Computed values

Calculations on a vacancy–C defect pair (Vac_N–C_B) in zincblende boron nitride (charge +1, spin 1/2, about C3v symmetry, nucleus: N with 4 B at 1.52 to 1.57 Å, 4.09 Å from the atom with the most spin, mean of 3 alike) with HSE06 hybrid DFT yield a p-orbital spin population in the atom's PAW sphere of 0.009 electrons.

Calculations on a Ti–O defect pair (Ti_Al–O_N) in w-aluminum nitride (charge -1, spin 3/2, about C1 symmetry, nucleus: O with 3 Al at 1.80 to 1.91 Å and 1 Ti at 2.16 Å, part of the defect, 2.16 Å from the atom with the most spin) with HSE06 hybrid DFT yield a p-orbital spin population in the atom's PAW sphere of 0.039 electrons.

With HSE06 hybrid DFT, we obtain for Hf on Al's site next to interstitial H in theta-Al2O3 in C2/m (charge +1, spin 1/2, on the Al site with 6 O at a mean 1.93 Å, about Cs symmetry, nucleus: O with 3 Al at 1.77 to 1.88 Å, 2.88 Å from the atom with the most spin) (remark: this charge is never the stable one) a p-orbital spin population in the atom's PAW sphere of 0.026 electrons.

With HSE06 hybrid DFT, we obtain for a Sr–S defect pair (Sr_Hf–S_O) in monoclinic hafnium oxide (charge -1, spin 1/2, on the O site with 3 Hf at a mean 2.08 Å, about C1 symmetry, nucleus: O with 4 Hf at 2.14 to 2.29 Å, 2.91 Å from the atom with the most spin) (remark: this charge is never the stable one) a p-orbital spin population in the atom's PAW sphere of 0.010 electrons.

Calculations on a N–Cl defect pair (N_O–Cl_O) in m-zirconia (charge +3, spin 1/2, on the O site with 3 Zr at a mean 2.09 Å and the O site with 3 Zr at a mean 2.09 Å, about C1 symmetry, nucleus: O with 3 Zr at 2.07 to 2.14 Å, 2.7 Å from the atom with the most spin) with HSE06 hybrid DFT yield a p-orbital spin population in the atom's PAW sphere of 0.024 electrons.

With HSE06 hybrid DFT, we obtain for Mn at the La position in hexagonal lanthanum oxide (charge -1, spin 5/2, about C3v symmetry, nucleus: O with 1 Mn at 2.08 Å and 3 La at 2.41 to 2.48 Å, 2.08 Å from the atom with the most spin, mean of 3 alike) a p-orbital spin population in the atom's PAW sphere of 0.028 electrons.

Calculations on a Li–Ca defect pair (Li_Ga–Ca_Ga) in monoclinic gallium oxide (charge 0, spin 1/2, on the Ga site with 4 O at a mean 1.84 Å and the Ga site with 6 O at a mean 2.00 Å, about C1 symmetry, nucleus: O with 1 O at 1.31 Å, 1 Li at 1.92 Å and 1 Ga at 2.00 Å, 1.31 Å from the atom with the most spin) with HSE06 hybrid DFT yield a p-orbital spin population in the atom's PAW sphere of 0.350 electrons.

Calculations on a Ca–Al defect pair (Ca_Ga–Al_Ga) in α-gallium nitride (charge +1, spin 1, about C1 symmetry, nucleus: N with 3 Ga at 1.96 to 1.98 Å and 1 Ca at 2.26 Å, 3.84 Å from the atom with the most spin) with HSE06 hybrid DFT yield a p-orbital spin population in the atom's PAW sphere of 0.493 electrons.

With HSE06 hybrid DFT, we obtain for a H–W defect pair (Hᵢ–W_Hf) in HfZrO₄ (HZO) in No. 7 (polar orthorhombic phase, Hf and Zr in alternate (001) planes, charge -2, spin 1/2, about C1 symmetry, nucleus: O with 2 Zr at 2.03 to 2.15 Å and 1 Hf at 2.12 Å, 3.25 Å from the atom with the most spin) a p-orbital spin population in the atom's PAW sphere of 0.006 electrons.

Calculations on a Na–Al defect pair (Naᵢ–Al_Si) in α-quartz silica (charge -1, spin 1/2, about C1 symmetry, nucleus: O with 1 Si at 1.65 Å, 1 Al at 1.72 Å and 1 Na at 2.19 Å, 1.65 Å from the atom with the most spin) with HSE06 hybrid DFT (remark: this charge is never the stable one) yield a p-orbital spin population in the atom's PAW sphere of 0.014 electrons.

With HSE06 hybrid DFT, we obtain for a P–P defect pair (P_Si–P_Si) in orthorhombic Si₂N₂O (disilicon dinitride oxide) in No. 36 (charge -1, spin 1/2, about C1 symmetry, nucleus: O with 1 P at 1.62 Å and 1 Si at 1.64 Å, 1.62 Å from the atom with the most spin) (remark: this charge is never the stable one) a p-orbital spin population in the atom's PAW sphere of 0.059 electrons.

With HSE06 hybrid DFT, we obtain for Ni on Y's site in cubic Y2O3 in Ia-3 (charge -1, spin 1, on the Y site with 6 O at a mean 2.28 Å, about S6 symmetry, nucleus: O with 3 Y at 2.22 to 2.29 Å and 1 Ni at 2.24 Å, 2.24 Å from the atom with the most spin, mean of 6 alike) a p-orbital spin population in the atom's PAW sphere of 0.029 electrons.

Calculations on a Li–Ga defect pair (Li_Mg–Ga_Mg) in cubic MgO (magnesium oxide) in No. 225 (charge -1, spin 1/2, about C2v symmetry, nucleus: O with 5 Mg at 2.02 to 2.10 Å, 2.34 Å from the atom with the most spin, mean of 2 alike) with HSE06 hybrid DFT (remark: this charge is never the stable one) yield a p-orbital spin population in the atom's PAW sphere of 0.053 electrons.

With HSE06 hybrid DFT, we obtain for a H–La defect pair (Hᵢ–La_Hf) in hafnon (hafnium silicate) (charge +1, spin 1/2, about C1 symmetry, nucleus: O with 1 Si at 1.60 Å, 1 Hf at 2.12 Å and 1 La at 2.40 Å, 2.41 Å from the atom with the most spin) (remark: the defect's images may have set the spin's place) a p-orbital spin population in the atom's PAW sphere of 0.073 electrons.

Calculations on Y on Ti's site in anatase TiO2 in I41/amd (charge 0, spin 1/2, about C2v symmetry, nucleus: Ti with 6 O at 1.82 to 2.14 Å, 2.14 Å from the atom with the most spin, mean of 2 alike) with HSE06 hybrid DFT (remark: a lower, rearranged state exists) yield a p-orbital spin population in the atom's PAW sphere of -0.003 electrons and a Nd↑ − Nd↓ in the atom's PAW sphere of -0.018 electrons.

Calculations on Zn at the Ti position in tetragonal strontium titanate (charge -1, spin 1/2, about C1 symmetry, nucleus: O with 2 Ti at 1.98 to 2.10 Å and 3 Sr at 2.70 to 2.80 Å, 2.34 Å from the atom with the most spin) with HSE06 hybrid DFT (remark: this charge is never the stable one; some of the distortion may be the host's own) yield a p-orbital spin population in the atom's PAW sphere of 0.355 electrons.

With HSE06 hybrid DFT, we obtain for Bi at the Sn position in rutile tin dioxide in No. 136 (charge 0, spin 1/2, about D2h symmetry, nucleus: O with 2 Sn at 2.04 Å and 1 Bi at 2.16 Å, 2.16 Å from the atom with the most spin, mean of 2 alike) a p-orbital spin population in the atom's PAW sphere of 0.075 electrons.

With HSE06 hybrid DFT, we obtain for N on O's site next to Zn on In's site in bixbyite In2O3 in Ia-3 (charge +2, spin 1, on the In site with 6 O at a mean 2.19 Å, about C1 symmetry, nucleus: N with 1 O at 1.26 Å and 1 Zn at 2.21 Å, part of the defect and with the most spin) a p-orbital spin population in the atom's PAW sphere of 0.809 electrons.

Calculations on vanadium at the Si position in beta-silicon nitride in No. 176 (charge -2, spin 3/2, about Cs symmetry, nucleus: N with 2 Si at 1.63 to 1.65 Å and 1 V at 1.98 Å, 1.98 Å from the atom with the most spin, mean of 2 alike) with HSE06 hybrid DFT yield a p-orbital spin population in the atom's PAW sphere of -0.005 electrons.

With HSE06 hybrid DFT, we obtain for a Mg–Cu defect pair (Mg_Zn–Cu_Zn) in wurtzite zinc oxide (charge 0, spin 1/2, about C1 symmetry, nucleus: O with 3 Zn at 1.96 to 1.97 Å and 1 Cu at 1.99 Å, 1.99 Å from the atom with the most spin) a p-orbital spin population in the atom's PAW sphere of 0.024 electrons.

With HSE06 hybrid DFT, we obtain for Cr at the Ge position in tetragonal germanium dioxide (charge +1, spin 1/2, about D2h symmetry, nucleus: O with 1 Cr at 1.88 Å and 2 Ge at 1.91 Å, 1.88 Å from the atom with the most spin, mean of 2 alike) a p-orbital spin population in the atom's PAW sphere of -0.031 electrons.